[r2SCAN+U] orthorhombic Cs2Co2O5 in Cmc21, no. 36: mass density = 4.10 g cm⁻³, energy relative to competing phases = 103 meV atom⁻¹
[GGA-PBE] tetragonal BaSi3 in I4/mmm, no. 139: net magnetic moment μ = 0.00 μB per atom
[HSEsol] TlBaPO4 in Pnma: calculated band-gap energy = 3.98 eV
[r2SCAN+rVV10] monoclinic TlBiSeI2 in P21/m, no. 11: calculated difference between the minimum direct gap and the fundamental band gap of the freestanding monolayer = 0.00 eV, depth of the highest occupied state below the vacuum level in an isolated layer = 6.20 eV, vacuum level offset ΔE_vac between the two sides of an isolated layer = 0.00 eV, calculated Eg(monolayer) − Eg(bulk) = 0.00 eV, 2D magnetization M2D of a freestanding layer = 0 μB per nm²